## BaSi₂ (I4₁/amd)
r2SCAN-L results
formation energy: -0.36 eV per atom
expt.: BaSi2 (Pnma): formation enthalpy = -36.6 kcal/mol (298 K)

## In₂GaBAs₄ (Pmm2)
DFT (PBEsol) results
formation energy: -0.02 eV per atom

## Ni2Ge2STe3 (R3m)
optB88-vdW results
remark: doubtful: it includes the strain energy of another functional's geometry
formation energy: -0.13 eV per atom

## Lu₂PbBr₂ (R-3m)
rVV10 results
formation energy: -1.20 eV per atom